Task: estimate the harmonic transition-state theory on optB88-vdW//rev-vdW-DF2 result for the reaction Ru(Me-amd)(CO)* → Ru(CO)* + Me-amd* on Ru(0001) precovered with 9.8 O per nm² (1.02 nm² cell, Me-amd: N,N'-dimethylacetamidinate) (remark: the same calculation in rev-vdW-DF2 missed its lab check on clean surfaces' barriers; DFT didn't follow the whole path).
Answer: log10 of the forward rate constant in s⁻¹ at 200 °C -1.7, log10 of the forward rate constant in s⁻¹ at 300 °C 0.4, log10 of the forward rate constant in s⁻¹ at 400 °C 1.9 and log10 k_b (s⁻¹ per site, unit coverages) at 300 °C 4.0

Task: estimate the harmonic transition-state theory on r2SCAN+rVV10//rev-vdW-DF2 result for H₂* → 2 H* on CO-precovered Ir(111) (5.8 CO/nm²) (in-plane cell area 1.03 nm²) (remark: the same calculation in rev-vdW-DF2 missed its lab check on clean surfaces' barriers; the saddle is mainly another motion than the bond's breaking).
Answer: log10 of the forward rate constant in s⁻¹ at 200 °C 11.4, log10 of the forward rate constant in s⁻¹ at 300 °C 11.5, log10 of the forward rate constant in s⁻¹ at 400 °C 11.6, log10 k_b (s⁻¹ per site, unit coverages) at 300 °C 5.7 and log10 of the reactive sticking probability at 300 °C, assuming no blocking by the layer -0.6

Q: What does harmonic transition-state theory on RPBE//rev-vdW-DF2 give for CH₃NCH* dissociation to CH₃NC* + H* on the CoSi(100) surface exposing both Co and Si?
A: The log10 of the forward rate constant in s⁻¹ at 200 °C is 6.4, the log10 of the forward rate constant in s⁻¹ at 300 °C is 7.9, the log10 of the forward rate constant in s⁻¹ at 400 °C is 8.9 and the log10 k_b (s⁻¹ per site, unit coverages) at 300 °C is 5.8.

Task: estimate the harmonic transition-state theory on optB88-vdW//rev-vdW-DF2 result for the SiClCH₃* → CH₃* + SiCl* reaction on silicon-terminated PtSi(011) (axes b < a < c) (remark: the same calculation in rev-vdW-DF2 missed its lab check on barriers).
Answer: log10 of the forward rate constant in s⁻¹ at 200 °C -0.1, log10 of the forward rate constant in s⁻¹ at 300 °C 2.1, log10 of the forward rate constant in s⁻¹ at 400 °C 3.7 and log10 k_b (s⁻¹ per site, unit coverages) at 300 °C -2.0

Q: What does harmonic transition-state theory on r2SCAN+rVV10//rev-vdW-DF2 give for the dissociation of adsorbed SiHCl₃ into adsorbed SiCl₃ and H on O-covered, Si-terminated tetragonal MoSi₂(112) (12.1 O nm⁻²) (in-plane cell area 1.24 nm²) (remark: the same calculation in rev-vdW-DF2 missed its lab check on clean surfaces' barriers; the surface itself rearranges; the layer has a lower arrangement that the search missed; may include a further rebuilding of the surface; only an estimate, as no saddle converged)?
A: The log10 of the forward rate constant in s⁻¹ at 200 °C is 2.5, the log10 of the forward rate constant in s⁻¹ at 300 °C is 4.1 and the log10 of the forward rate constant in s⁻¹ at 400 °C is 5.3.

Task: estimate the harmonic transition-state theory on r2SCAN+rVV10//rev-vdW-DF2 result for the reaction Ni(Me-amd)* + H* → Ni* + HMe-amd* on Ni(111) (HMe-amd: N,N'-dimethylacetamidine, Me-amd: N,N'-dimethylacetamidinate) (remark: the same calculation in rev-vdW-DF2 missed its lab check on barriers).
Answer: log10 of the forward rate constant in site⁻¹ s⁻¹ at 200 °C and unit coverages -0.4, log10 of the forward rate constant in site⁻¹ s⁻¹ at 300 °C and unit coverages 2.1, log10 of the forward rate constant in site⁻¹ s⁻¹ at 400 °C and unit coverages 3.9 and log10 k_b (s⁻¹ per site, unit coverages) at 300 °C 9.4

Task: estimate the harmonic transition-state theory on rev-vdW-DF2 result for the surface reaction CH₃C(CH)O* + O* ⟶ CH₃C(C)O* + OH* on the Rh(111) slab (remark: this method missed its lab check on barriers).
Answer: log10 of the forward rate constant in site⁻¹ s⁻¹ at 200 °C and unit coverages -1.1, log10 of the forward rate constant in site⁻¹ s⁻¹ at 300 °C and unit coverages 1.4, log10 of the forward rate constant in site⁻¹ s⁻¹ at 400 °C and unit coverages 3.1 and log10 k_b (s⁻¹ per site, unit coverages) at 300 °C 3.5

Task: estimate the harmonic transition-state theory on optB88-vdW//rev-vdW-DF2 result for Al(CH₃CH(CH₂)CH₃)Cl* → AlCl* + CH₃CH(CH₂)CH₃* on the Al-terminated RuAl(100) surface (remark: the same calculation in rev-vdW-DF2 missed its lab check on barriers).
Answer: log10 of the forward rate constant in s⁻¹ at 200 °C 4.7, log10 of the forward rate constant in s⁻¹ at 300 °C 6.2, log10 of the forward rate constant in s⁻¹ at 400 °C 7.2 and log10 k_b (s⁻¹ per site, unit coverages) at 300 °C 7.8

Q: What does harmonic transition-state theory on RPBE//rev-vdW-DF2 give for the reaction W((CH3)3CN)2(N(CH3)2)* → W((CH3)3CN)(N(CH3)2)* + (CH3)3CN* on W(110)?
A: The log10 of the forward rate constant in s⁻¹ at 200 °C is -3.7, the log10 of the forward rate constant in s⁻¹ at 300 °C is -0.9, the log10 of the forward rate constant in s⁻¹ at 400 °C is 1.1 and the log10 k_b (s⁻¹ per site, unit coverages) at 300 °C is -12.7.

Task: estimate the harmonic transition-state theory on r2SCAN+rVV10//rev-vdW-DF2 result for Al(CH₃CH(CH₂)CH₃)Br₂(ad) dissociation to Al(CH₃CH(CH₂)CH₃)Br(ad) + Br(ad) over Al₃Ti(110) (Al termination) (remark: the same calculation in rev-vdW-DF2 missed its lab check on barriers).
Answer: log10 of the forward rate constant in s⁻¹ at 200 °C 11.4, log10 of the forward rate constant in s⁻¹ at 300 °C 11.6, log10 of the forward rate constant in s⁻¹ at 400 °C 11.8, log10 k_b (s⁻¹ per site, unit coverages) at 300 °C 12.0 and log₁₀ of the surface reaction probability per collision from the gas phase at 300 °C 0.0

Q: What does harmonic transition-state theory on rev-vdW-DF2 give for the decomposition of adsorbed Mo(NH₃)Br₂ to adsorbed MoBr₂ and NH₃ over the Mo/N-terminated (001) surface of β-Mo₂N (remark: this method missed its lab check on barriers)?
A: The log10 of the forward rate constant in s⁻¹ at 200 °C is 4.7, the log10 of the forward rate constant in s⁻¹ at 300 °C is 6.3 and the log10 of the forward rate constant in s⁻¹ at 400 °C is 7.3.

Q: What does harmonic transition-state theory on optB88-vdW//rev-vdW-DF2 give for the reaction Mo(CO)6* → Mo(CO)5* + CO* on Mo(110) (remark: the same calculation in rev-vdW-DF2 missed its lab check on barriers)?
A: The log10 of the forward rate constant in s⁻¹ at 200 °C is 12.4, the log10 of the forward rate constant in s⁻¹ at 300 °C is 12.5, the log10 of the forward rate constant in s⁻¹ at 400 °C is 12.5, the log10 k_b (s⁻¹ per site, unit coverages) at 300 °C is 2.7 and the log₁₀ of the surface reaction probability per collision from the gas phase at 300 °C is 0.0.

Task: estimate the harmonic transition-state theory on rev-vdW-DF2 result for HCHO* dissociation to CH₂* + O* on the TiN(100) surface exposing both N and Ti (remark: this method missed its lab check on barriers; the barrier may be too low, as DFT didn't follow the whole path).
Answer: log10 of the forward rate constant in s⁻¹ at 200 °C 2.7, log10 of the forward rate constant in s⁻¹ at 300 °C 4.6, log10 of the forward rate constant in s⁻¹ at 400 °C 5.9, log10 k_b (s⁻¹ per site, unit coverages) at 300 °C 5.9 and log₁₀ of the surface reaction probability per collision from the gas phase at 300 °C -1.8

Q: What does harmonic transition-state theory on optB88-vdW//rev-vdW-DF2 give for adsorbed TaCl₅ + adsorbed Si → adsorbed TaCl₄ + adsorbed SiCl on Si-terminated TaSi₂(101̄2) (remark: the same calculation in rev-vdW-DF2 missed its lab check on barriers; the barrier may be far too high, as the path may not begin at the reactant's lowest pose)?
A: The log10 of the forward rate constant in site⁻¹ s⁻¹ at 200 °C and unit coverages is 3.0, the log10 of the forward rate constant in site⁻¹ s⁻¹ at 300 °C and unit coverages is 4.8, the log10 of the forward rate constant in site⁻¹ s⁻¹ at 400 °C and unit coverages is 6.1 and the log10 k_b (s⁻¹ per site, unit coverages) at 300 °C is 1.8.

Q: What does harmonic transition-state theory on rev-vdW-DF2 give for the surface reaction CH₃CH(CH₂)NC(CH₃)O* + O* ⟶ CH₃CH(CH)NC(CH₃)O* + OH* on the Co(0001) slab (remark: this method missed its lab check on barriers)?
A: The log10 of the forward rate constant in site⁻¹ s⁻¹ at 200 °C and unit coverages is 2.8, the log10 of the forward rate constant in site⁻¹ s⁻¹ at 300 °C and unit coverages is 4.7, the log10 of the forward rate constant in site⁻¹ s⁻¹ at 400 °C and unit coverages is 6.0 and the log10 k_b (s⁻¹ per site, unit coverages) at 300 °C is 5.4.

Task: estimate the harmonic transition-state theory on rev-vdW-DF2 result for the reaction Ti(CH3CH(CH2)CH3)Cl3* → Ti(CH3C(CH2)CH3)Cl3* + H* on Al-terminated γ-TiAl(110) (remark: this method missed its lab check on barriers; further bonds break past the saddle).
Answer: log10 of the forward rate constant in s⁻¹ at 200 °C 6.4, log10 of the forward rate constant in s⁻¹ at 300 °C 7.6, log10 of the forward rate constant in s⁻¹ at 400 °C 8.4 and log10 k_b (s⁻¹ per site, unit coverages) at 300 °C 8.3

Task: estimate the harmonic transition-state theory on optB88-vdW//rev-vdW-DF2 result for the reaction Nb(CO)2* → Nb(CO)* + CO* on Si-terminated NbSi2(10-12) (remark: the same calculation in rev-vdW-DF2 missed its lab check on barriers; the barrier may be too low, as DFT didn't follow the whole path).
Answer: log10 of the forward rate constant in s⁻¹ at 200 °C 5.6, log10 of the forward rate constant in s⁻¹ at 300 °C 6.7 and log10 of the forward rate constant in s⁻¹ at 400 °C 7.5

Task: estimate the harmonic transition-state theory on r2SCAN+rVV10//rev-vdW-DF2 result for Al(C₂H₅)Cl₂* dissociation to Al(C₂H₅)Cl* + Cl* on the RhAl(110) surface exposing both Al and Rh (remark: the same calculation in rev-vdW-DF2 missed its lab check on barriers).
Answer: log10 of the forward rate constant in s⁻¹ at 200 °C 11.2, log10 of the forward rate constant in s⁻¹ at 300 °C 11.5, log10 of the forward rate constant in s⁻¹ at 400 °C 11.6, log10 k_b (s⁻¹ per site, unit coverages) at 300 °C 11.2 and log₁₀ of the surface reaction probability per collision from the gas phase at 300 °C 0.0

Q: What does harmonic transition-state theory on RPBE//rev-vdW-DF2 give for cyclo[CH(O)CH₂CHCHCHCH₂CH₂CH]* + O* → cyclo[CH(O)CH₂CHCHCHCHCH₂CH]* + OH* on Cu(111)?
A: The log10 of the forward rate constant in site⁻¹ s⁻¹ at 200 °C and unit coverages is 7.9, the log10 of the forward rate constant in site⁻¹ s⁻¹ at 300 °C and unit coverages is 8.8, the log10 of the forward rate constant in site⁻¹ s⁻¹ at 400 °C and unit coverages is 9.4 and the log10 k_b (s⁻¹ per site, unit coverages) at 300 °C is 4.7.

Q: What does harmonic transition-state theory on optB88-vdW//rev-vdW-DF2 give for the reaction Ru(acac)2* + H* → Ru(acac)* + Hacac* on Ru/Si-terminated CsCl-type RuSi(110) (Hacac: acetylacetone (enol), acac: acetylacetonate) (remark: the same calculation in rev-vdW-DF2 missed its lab check on barriers; the surface itself rearranges; the barrier may be too low, as DFT didn't follow the whole path; DFT didn't follow the whole path)?
A: The log10 of the forward rate constant in site⁻¹ s⁻¹ at 200 °C and unit coverages is 1.4, the log10 of the forward rate constant in site⁻¹ s⁻¹ at 300 °C and unit coverages is 3.6, the log10 of the forward rate constant in site⁻¹ s⁻¹ at 400 °C and unit coverages is 5.1 and the log10 k_b (s⁻¹ per site, unit coverages) at 300 °C is 8.8.

Q: What does harmonic transition-state theory on optB88-vdW//rev-vdW-DF2 give for the reaction Ta(N(CH3)2)3(NH2)* → Ta(HN(CH3)2)(N(CH3)2)2(NH)* on N-terminated ε-TaN(10-11) (remark: the same calculation in rev-vdW-DF2 missed its lab check on barriers)?
A: The log10 of the forward rate constant in s⁻¹ at 200 °C is -4.5, the log10 of the forward rate constant in s⁻¹ at 300 °C is -1.2, the log10 of the forward rate constant in s⁻¹ at 400 °C is 1.1 and the log10 of the reverse rate coefficient in s⁻¹ at 300 °C is -4.0.

Q: What does harmonic transition-state theory on r2SCAN+rVV10//rev-vdW-DF2 give for dissociation of adsorbed H₂ into 2 H adatoms on the Si-terminated NiSi₂(111) surface (remark: the same calculation in rev-vdW-DF2 missed its lab check on barriers)?
A: The log10 of the forward rate constant in s⁻¹ at 200 °C is 1.9, the log10 of the forward rate constant in s⁻¹ at 300 °C is 3.2, the log10 of the forward rate constant in s⁻¹ at 400 °C is 4.0, the log10 k_b (s⁻¹ per site, unit coverages) at 300 °C is 0.0 and the log₁₀ of the surface reaction probability per collision from the gas phase at 300 °C is -8.1.

Q: What does harmonic transition-state theory on rev-vdW-DF2 give for the reaction CH2NH* → CH2* + NH* on Si/Ti-terminated C54-TiSi2(131) (axes a < b < c) (remark: this method missed its lab check on barriers)?
A: The log10 of the forward rate constant in s⁻¹ at 200 °C is 2.7, the log10 of the forward rate constant in s⁻¹ at 300 °C is 4.7, the log10 of the forward rate constant in s⁻¹ at 400 °C is 6.2, the log10 k_b (s⁻¹ per site, unit coverages) at 300 °C is -5.9 and the log₁₀ of the surface reaction probability per collision from the gas phase at 300 °C is 0.0.

Task: estimate the harmonic transition-state theory on rev-vdW-DF2 result for the reaction SiF4* → SiF3* + F* on Si-terminated IrSi(011) (axes b < a < c) (remark: this method missed its lab check on barriers).
Answer: log10 of the forward rate constant in s⁻¹ at 200 °C 5.8, log10 of the forward rate constant in s⁻¹ at 300 °C 6.8, log10 of the forward rate constant in s⁻¹ at 400 °C 7.6, log10 k_b (s⁻¹ per site, unit coverages) at 300 °C -3.9 and log₁₀ of the surface reaction probability per collision from the gas phase at 300 °C -6.2